Crystal & Space group & System & Method & Remark & Result \\
\hline
H* on Mo(321) precovered with 1.2 PhEt/nm² & - & 1.67 nm² cell, PhEt: ethylbenzene & rev-vdW-DF2 & - & shortest adsorbate-to-substrate H–Mo bond distance 1.91 angstrom \\
amorphous HfO$_{2}$ with 6.7 OH groups/nm² & - & O atom (in C4H10O3P; bonded to P, and to Hf of the surface) of reacted BuPO3H2 (split into C4H10O3P (on Hf) and H (on O)), adsorbate coverage of 0.42 per nm² & r2SCAN ΔSCF on r2SCAN+rVV10 geometries & not checked against measurements; one small patch, and a learned potential made the glass; other products may be lower & core-level O 1s binding-energy shift (relative to O bonded to P in gaseous BuPO3H2) -0.95 eV; initial-state part of the O 1s shift (relative to O bonded to P in gaseous BuPO3H2) 0.53 eV; final-state (screening) part of the O 1s shift (relative to O bonded to P in gaseous BuPO3H2) -1.48 eV \\
gas-phase ligand-exchange reaction Hf(CH$_{3}$)$_{3}$F + Al(CH$_{3}$)$_{3}$ → Hf(CH$_{3}$)$_{4}$ + Al(CH$_{3}$)$_{2}$F & - & - & ωB97X-D3(BJ) & - & ΔS of reaction at 1 bar and 298 K -4.4 J/(mol K); ΣZPE(products) − ΣZPE(reactants) -2.5 kJ/mol \\
amorphous mixed oxide of indium, gallium and zinc in the atomic proportions 2:1:2 & - & Zn atom (neighbours O at 2.03, 2.03 and 2.05 Å; H at 1.54 Å; nearest metal Zn at 2.67 Å; 1.54 Å from the defect) at an O vacancy with one H 2.2 Å away (charge -1; as H on metal; the missing O was bonded to 1 In and 3 Zn; the metals nearest to the vacant site are Zn at 1.5 Å, In at 1.9 Å, Zn at 2.4 Å, Zn at 2.5 Å and Zn at 3.7 Å) & r2SCAN meta-GGA & not checked against measurements; a learned potential made the glass; metals trap two of the electrons, and in HSE06 such forms are almost never as stable as charge +1; without the cell's charged background, about 0.2 eV higher per unit of positive charge; with the core hole its sign may differ & initial-state Zn 1s binding energy relative to the average for zinc in the defect-free film 0.61 eV; initial-state ΔBE(Zn 1s) vs. the same atom without the defect 0.09 eV \\
Al$_{3}$Ru$_{2}$ & I4/mmm & point defect $\mathrm{C_{i}}$, energetically preferred site, surrounded by 2 Al and 4 Ru, C chemical potential from diamond & r2SCAN meta-GGA & not checked against measurements & dissolution energy neglecting zero-point vibrations 1.76 eV \\
aqueous [Ir(C2H7NO)(H2O)4]³⁺ & - & octahedral, singlet, ligand bound by 1 alcohol OH and 1 amine N, protonated at coordinated alcohol O; ligand, in any protonation state: ethanolamine & ωB97M-V/SMD//B3LYP-D4 with no outer waters & - & intrinsic atomic orbital (IAO) charge of the Ir atom 1.33 e; intrinsic atomic orbital charge on the ethanolamine ligand 0.67 e; average IAO charge per water ligand 0.25 e; max q$_{IAO}$(H) 0.458 e \\
protolytic elimination of H$_{2}$ from SiH$_{2}$Cl$_{2}$ + PH$_{3}$ to form PH$_{2}$SiHCl$_{2}$ in the gas phase & - & - & ωB97M-V//ωB97X-D3(BJ) & - & reaction enthalpy ΔH$_{r}$ (298 K) -8.8 kJ/mol; Δ$_{r}$G(100 °C, 1 bar) 0.0 kJ/mol; Δ$_{r}$G(200 °C, 1 bar) 1.9 kJ/mol; Δ$_{r}$G(300 °C, 1 bar) 3.3 kJ/mol; Δ$_{r}$G(400 °C, 1 bar) 4.5 kJ/mol \\
B3-type AlN with Nd at 4.17% cation-site occupancy & - & cell and ions relaxed to zero stress, single Al$_{46}$Nd$_{2}$N$_{48}$ SQS cell & r2SCAN meta-GGA & not checked against measurements & lattice parameter a 4.416 angstrom \\
hexagonal La2O3 & P-3m1 & Si on La's site next to interstitial H, charge +2, atom: O with 5 La at 2.40 to 2.79 Å, 3.7 Å from the defect & PBEsol ΔSCF on r2SCAN geometries & such values missed their lab check & O 1s core-level shift relative to the same site in the perfect crystal -0.07 eV; ΔE$_{B}$(O 1s) relative to the perfect-crystal O site average -0.33 eV \\
extra W atom in fluorosilicate glass (SiOF) with 7% F & - & in charge state +2, E$_{F}$ = (E$_{VBM}$ + E$_{CBM}$)/2, averaged over the most favourable site per cell & r2SCAN+rVV10 on r2SCAN geometries & not checked against measurements; the glass is a bond-switching model & solution energy with respect to elemental bulk W 7.07 eV; insertion energy relative to an isolated W atom -1.28 eV \\
the reactant complex of the gas-phase ligand exchange Ir(Me-amd)(CO)2 + AlH3 → IrH(CO)2 + AlH2(Me-amd) & - & singlet; Me-amd: N,N'-dimethylacetamidinate & r2SCAN-D4//ωB97X-D3(BJ) & not checked against measurements & enthalpy relative to the separated reactants at 298 K -104.9 kJ/mol \\
zinc-blende GaP & F-43m & Cd on Ga's site next to S on P's site, charge 0, atom: Cd with 3 P at 2.48 Å and 1 S at 2.61 Å, part of the defect & HSE06 ΔSCF on r2SCAN geometries & such values missed their lab check, which had only other elements; one k-point can split like atoms by about 0.3 eV & Cd 3d core-level binding energy shift relative to substitutional Cd on the Ga site in charge state -1 0.61 eV \\
Ar diffusion in bulk fcc Rh & - & - & GGA-PBEsol & the same calculation in r2SCAN missed its lab check & activation energy for diffusion (including any defect formation energy) 3.10 eV \\
AlN & - & $\mathrm{O_{N}}$–$\mathrm{B_{Al}}$ pair, charge 0, spin 1/2, about Cs symmetry, nucleus: Al with 4 N at 1.88 to 1.94 Å, 3.25 Å from the atom with the most spin & DD-PBE0 on HSE06 geometries & - & ²⁷Al quadrupolar coupling constant -2.38 MHz; net spin within the atom's Voronoi cell 0.021 electrons \\
Rh_n (n = 6) on an α-cristobalite SiO$_{2}$(101) slab carrying 4.9 surface NH$_{2}$ groups/nm² & - & lowest total energy among the structures sampled, no cluster-surface reaction & HSE06+D3(BJ)//r2SCAN+rVV10 & the same calculation in r2SCAN+rVV10 missed its lab check; may include a change of the surface itself; includes a change of depth between the clusters; rests on an intact structure that is metastable against reacting with the surface; the surface is metastable, as it has a lower form & fragmentation energy into adsorbed clusters of 4 and 2 atoms 1.57 eV \\
wet-etch step in which H$_{3}$PO$_{4}$(aq) cleaves the Ga-O bond of Ga(OH)$_{2}$(H$_{2}$O)-OIn(OH)$_{2}$(H$_{2}$O) (a cluster standing in for IGZO, ITO or another oxide of In, Ga, Zn or Sn) & - & 3 extra explicit H2O, [etchant] = 1 M, incoming ligand coordinates to the metal first & r2SCAN-D4/SMD//B3LYP-D4 & this method missed its lab check; includes the metal's uptake of water; the metal may hold too few waters; forms with a further bridge, which can be much lower, were left out & ΔG$_{RC}$ relative to isolated reactants (T = 25 °C) -92.6 kJ/mol; G(TS1) − G(separated reactants) for Ga–O bond formation with H transfer at 25 °C -86.2 kJ/mol; free energy at 25 °C of the intermediate with the bond unbroken and a new non-aqua ligand on the metal centre, relative to the isolated reactants -103.3 kJ/mol; G$_{rel}$(TS2) at 25 °C (Ga–O bond rupture, isolated reactants = 0) -59.8 kJ/mol; ΔG of the product complex vs. separated reactants (25 °C) -91.7 kJ/mol \\
CH$_{3}$CH$_{2}$OH* → CH$_{3}$CHOH* + H* on Ir(111) with 2.5 nm⁻² of preadsorbed N,N'-dimethylacetamidinate & - & 1.61 nm² cell, Me-amd: N,N'-dimethylacetamidinate & harmonic transition-state theory on optB88-vdW//rev-vdW-DF2 & the same calculation in rev-vdW-DF2 missed its lab check on clean surfaces' barriers & log₁₀ of the forward rate constant k$_{f}$ (s⁻¹) at 200 °C 3.6; log₁₀ of the forward rate constant k$_{f}$ (s⁻¹) at 300 °C 5.2; log₁₀ of the forward rate constant k$_{f}$ (s⁻¹) at 400 °C 6.3; log10 of the backward rate constant in site⁻¹ s⁻¹ at 300 °C and unit coverages 5.7 \\
Ta(CH$_{3}$O)$_{4}$(NH$_{3}$)* → Ta(CH$_{3}$O)$_{3}$(NH$_{3}$)* + CH$_{3}$O* on TaN(10$\bar{1}$1) (ε phase, N-term.) & - & - & harmonic transition-state theory on RPBE//rev-vdW-DF2 & the barrier may be too low, as DFT didn't follow the whole path & log₁₀ of the forward rate constant k$_{f}$ (s⁻¹) at 200 °C 9.9; log₁₀ of the forward rate constant k$_{f}$ (s⁻¹) at 300 °C 10.5; log₁₀ of the forward rate constant k$_{f}$ (s⁻¹) at 400 °C 11.0; log10 of the backward rate constant in site⁻¹ s⁻¹ at 300 °C and unit coverages 7.6 \\
O vacancy near the interface of a SiO$_{2}$ layer on the polar faces of GaN & - & 3.0 Å into the amorphous SiO2 from interface 1, the Ga face, (0001), of GaN against SiO2, total charge 0, reaction: among the atoms of Si-Si + a free H atom, a step that breaks Ga-O and forms Si-H & HISS & one path at one site in one model; a more direct path may be much lower; a doubtful saddle; no saddle lies above both ends; not checked against measurements & energy of the transition state relative to the neutral site alone and a free H atom -1.04 eV \\
WCl$_{6}$* → WCl$_{5}$* + Cl* on Si-terminated tetragonal WSi$_{2}$(112) with 14.5 preadsorbed Si atoms/nm² & - & slab area 1.24 × 10⁻¹⁴ cm² per cell & optB88-vdW//rev-vdW-DF2 & the same calculation in rev-vdW-DF2 missed its lab check on clean surfaces' barriers; the layer rearranges into a lower form than its reference; an adsorbed state may be short-lived; the search may have missed a lower arrangement of the layer & activation energy (E$_{a}$) relative to the adsorbed reactant state 0.05 eV \\
hydroxylated α-Al$_{2}$O$_{3}$(0001) (15.3 bridging OH/nm²) & - & ordered monolayer of the aminosilane C10H12F5NSi (O-H* + R-SiMe2(NMe2) → O-SiMe2R* + HNMe2, R = pentafluorophenyl), packing density 2.04 molecules/nm², 2 per supercell & rev-vdW-DF2 & this kind of calculation missed its lab check; such tilts were far too large & average tilt of the tails away from the perpendicular to the surface 46.5 deg \\
β-Si$_{3}$N$_{4}$ (10$\bar{1}$0) facet taken from the bare state to a loading of 0.8 adsorbed HBr per nm² & - & periodic surface cell, 1.32 nm² in area & r2SCAN+rVV10 & a rebuilt layer, which a real surface needn't reach & valence band maximum of the slab's upper half relative to vacuum -5.24 eV; CBM of the slab's upper half vs. vacuum -3.13 eV \\
O-site N near the a-HfO$_{2}$/a-In$_{3}$GaZn$_{2}$O$_{8}$ interface & - & mixed Ga/In/Zn coordination (1/2/1), 6.4 Å inside a-In$_{3}$GaZn$_{2}$O$_{8}$ from interface 1 & HSE06 hybrid DFT & one site in one model; a metastable level; the glass itself may hold the carrier; includes a wider rearrangement of the stack; this method missed its lab check & thermodynamic charge-state transition energy (+2/0) measured from the valence band top of amorphous In$_{3}$GaZn$_{2}$O$_{8}$ 1.94 eV; thermodynamic charge-state transition energy (+1/0) measured from the valence band top of amorphous In$_{3}$GaZn$_{2}$O$_{8}$ 1.46 eV; E$_{C}$ − E$_{t}$ (+1/0, a-In$_{3}$GaZn$_{2}$O$_{8}$) 0.80 eV; thermodynamic charge-state transition energy (+1/0) measured from the valence band top of amorphous HfO$_{2}$ 1.62 eV; E$_{C}$ − E$_{t}$ (+1/0, a-HfO$_{2}$) 3.93 eV \\
amorphous-phase Ga$_{2}$O$_{3}$ & - & Ga atom (bonded to 4 O at 1.84 to 1.90 Å), quenched structure 5, no defects & r2SCAN with semicore states & such values missed their lab check; a learned potential made the glass & ⁷¹Ga quadrupole coupling constant (C_Q) -23.0 MHz \\